1. rock-salt CdS [Fm-3m], W substituting for Cd, 1 in 16: TASK (remark: doubtful: the moment doesn't fit the electron count, so bands are partly filled on this k-mesh) total spin moment per cell 3.778 μ_B, maximum local spin moment 2.201 μ_B